DFT results

## Ba3 Co1 Cu2 La6 [P-31c]
r2SCAN results
energy of formation: 0.06 eV/atom

## Pb1 Pu3 [P4mm]
rev-vdW-DF2 results
remark: doubtful: it includes the strain energy of another functional's geometry
energy of formation: -0.31 eV/atom

## Co4 Cr1 Hf5 [P4/mmm]
r2SCAN results
energy of formation: -0.30 eV/atom

## Ag1 Au1 Na2 Te2 [Ama2]
PBEsol results
energy of formation: -0.48 eV/atom

## Y4AsC2Se [P2/m]
HSE06 results
energy of formation: -1.09 eV/atom

## Mg3Be2Se4Te [R3m]
r2SCAN results
energy of formation: -1.04 eV/atom

## Cu1 In4 Ni7 [P-6m2]
LDA results
remark: doubtful: it includes the strain energy of another functional's geometry
energy of formation: -0.03 eV/atom

## Bi1 Ca2 Pb2 Sb1 Se1 [I4mm]
MS1 results
remark: doubtful: it includes the strain energy of another functional's geometry
energy of formation: -0.58 eV/atom

## S6 Sn1 Ti1 V1 [R3]
r²SCAN+rVV10 results
energy of formation: -0.98 eV/atom

## Mo1 Pt4 [R-3m]
MACE-MPA-0 (machine-learned potential) results
energy of formation: -0.15 eV/atom

## Pd1 Pt1 Rh1 V1 [P4mm]
r2SCAN results
energy of formation: -0.37 eV/atom

## Ag2 Al1 O4 Sc1 [R-3m]
SevenNet-l3i5 (machine-learned potential) results
energy of formation: -2.06 eV/atom

## Ca2CdPt4Ge3 [P-4m2]
LDA results
energy of formation: -0.75 eV/atom

## BeZnPb2As4 [I-42m]
HSE06 results
remark: doubtful: it includes the strain energy of another functional's geometry
energy of formation: -0.10 eV/atom

## Au2 Nb3 V1 [C2/m]
PBEsol results
energy of formation: -0.11 eV/atom

## Ag1 Ni3 [I4/mmm]
HSE06 results
remark: doubtful: it includes the strain energy of another functional's geometry
energy of formation: 0.24 eV/atom

## TiCu5As [P4/mmm]
r2SCAN results
energy of formation: 0.11 eV/atom

## Hf4WSe5Te5 [P3m1]
r²SCAN-L results
remark: doubtful: it includes the strain energy of another functional's geometry
energy of formation: -0.95 eV/atom

## In5 P2 Sb3 [Imm2]
LDA results
energy of formation: -0.11 eV/atom

## Co5 Pt4 [I4/mmm]
rSCAN results
remark: doubtful: it includes the strain energy of another functional's geometry
energy of formation: -0.12 eV/atom

## Ag2 Cs2 Hf1 S4 [C222]
HSE06 results
energy of formation: -1.18 eV/atom

## Au3 Ba1 Ni2 [P6/mmm]
SevenNet-0 (machine-learned potential) results
energy of formation: -0.24 eV/atom

## Al6 C3 N2 [R-3m]
r2SCAN results
energy of formation: -0.70 eV/atom

## VSnNbS6 [Cm]
r²SCAN+D3(BJ) results
remark: doubtful: it includes the strain energy of another functional's geometry
energy of formation: -0.83 eV/atom